Computed values

cubic TiCu₂ (#227), titanium-site vanadium, substituted fraction x = 1/8 | PET-OMat-S (machine-learned potential) | ΔE_sub 0.4 eV